Simulation summary

At the WC level, monoclinic Hf5ZrN6 [C2/m] shows a density of states within about 0.4 eV of the Fermi level of 0.297 states/eV per atom.
According to PBEsol, a N-on-O substitution (NO) (site 2 of 3) in orthorhombic TiSi3O8 [Immm] (site fraction 1/24) has a substitution energy of 4.8 eV.
According to optB88-vdW, neutral interstitial W (W_i) in hexagonal ordered W0.5Mo0.5Te2 [P-6m2] (24-atom host supercell, chemical potentials taken from the elemental phases) (remark: doubtful: it includes the strain energy of another functional's geometry) has a defect formation energy of 3.0 eV.
At the PBEsol level, a (111)-oriented slab of Ni3Fe (thickness: approx. 8 Å) shows a density of states within about 0.2 eV of the Fermi level of 0.859 states/eV per atom and a largest spin moment on one atom of 2.962 μB.
According to HSE06@PBE, a freestanding sheet of monoclinic Hf2PS2Cl [Pm] (N = 2 layers) has a calculated smallest direct gap of 1.088 eV.
According to mBJ, orthorhombic K2MnTe2 [Ibam] has a largest spin moment on one atom of 4.345 μB.
At the PBE level, the (001) surface of bcc Fe [Im-3m] (4.2 Å film) shows a net moment of 2.8 μB/atom.
According to PET-MAD-S 1.6 (machine-learned potential), the (010) face of orthorhombic ordered W0.5Mo0.5Si2 [Cmmm] (t_film = 3.9 Å) has a surface energy of 2.1 J/m2.
At the PBE level, the (100) face of tetragonal Ge2Si [I-4m2] (6.0 Å slab, dangling bonds saturated with H) shows a surface energy relative to the bulk and H2 molecules of 0.267 J/m².
According to PBE0@PBE, cubic ordered AlAs0.25P0.75 [P-43m] has a calculated widest gap near the Fermi level of 2.606 eV and a calculated gap between filled and empty levels of 2.606 eV.
According to PBE, monoclinic InGaAlBSb4 [Cm] has a mean distance from Al to its 4 nearest neighbours of 2.667 Å and a mean distance from B to its 4 nearest neighbours of 2.437 Å.
At the MACE-MPA-0+D3(BJ) (machine-learned potential) level, a P-on-S substitution (PS) (site 3 of 3) in trigonal ordered SnS1.5Se0.5 [P3m1] (site fraction 1/12) shows a substitution energy of 1.8 eV.